First-principles data

When WS₂ (tungsten disulfide) [#194] (+2.4% biaxial strain in the (0001) plane) is calculated with PET-OMat-S+D3(BJ) (machine-learned potential), the softest optical mode frequency at q = 0 (negative if unstable) is 22.69 1/cm.
We ran GGA-PBE on CdZnIn₄O₈ [#216] (+1.5% uniaxial strain along [001], other dimensions held) and found that its total energy per atom referenced to zero strain is 1.545 meV/atom and its longitudinal stress in uniaxial tension (+) or compression (−) is 2.590 GPa.
When NaCoZr2F11 [C2/m] is calculated with r²SCAN, the magnetic moment per atom is 0.20 μ_B/atom.
When Co4HfZrSi4 [Cmmm] (+6.75% shear strain between [001] and [100]) is calculated with PET-OMat-S (machine-learned potential), the total energy per atom referenced to zero strain is 15.16 meV/atom and the shear stress τ is 5.325 GPa.
We ran CHGNet 0.3.0 (machine-learned potential) on CoNi₃Al₄ [#166] (-1.5% biaxial strain in the (0001) plane) and found that its average volume per atom is 11.8 Å³ per atom.
We ran GGA-PBE on Cd₃Hg₃P₄ [#111] and found that its density of states within about 0.2 eV of the Fermi energy is 0.285 states/eV per atom.
We ran r²SCAN on Ag₃Zn₃Sn₂ [#6] (+1% biaxial strain in the (010) plane, other dimensions held) (remark: doubtful: the cell may not be fully relaxed) and found that its shortest center-to-vertex distance in the Sn coordination polyhedron is 2.922 angstrom and its d_max from Sn to its first coordination shell is 3.308 angstrom.
We ran PET-OMAD-S (machine-learned potential) on CuPt-ordered InGaP₂ (+1% biaxial strain in the (0001) plane) and found that its softest optical mode frequency at q = 0 (negative if unstable) is 58.30 1/cm.
We ran HSE06@PBE on Ca₂NCl (calcium nitride chloride) [#166] (-1% uniaxial strain along [0001]) and found that its theoretical band-gap energy is 3.66 eV.
We ran LDA on Sb (antimony) [#225] and found that its density of states within about 0.2 eV of the Fermi energy is 0.683 states/eV per atom and its mean Fermi velocity ⟨vF⟩ is 14.07 10⁵ m/s.
When a 2D slab of ScAlO₃ (scandium aluminate) is calculated with PBEsol+SOC (remark: doubtful), the ionization potential (IP) is 7.97 eV.
When a sheet of HfNI (-2% biaxial strain in its plane) is calculated with optB88-vdW, the total energy per atom referenced to zero strain is 13.10 meV/atom and the mean in-plane stress (σxx + σyy)/2 (negative in compression) is -5.466 N/m.